Simulation summary

compound, symmetry, functional, remark, result
Pt3Ni3Mg2, Pmmm, SevenNet-0 (machine-learned potential), -, K_0 158 GPa
SnBr2, Pnma, rev-vdW-DF2, -, atomic volume 31.0 Å3/atom
Sr2MnNbO6, Fm-3m, r2SCAN+SOC, -, "near-Fermi-level density of states (DOS, window half-width ≈ 0.2 eV) 0.168 states/eV per atom; maximum spin magnetic moment on a single atom 3.696 Bohr magnetons; largest orbital moment magnitude on any atom 0.013 Bohr magnetons"
SnPdTe3Se, P3m1, AM05, doubtful: it includes the strain energy of another functional's geometry, ΔE_f -0.20 eV atom⁻¹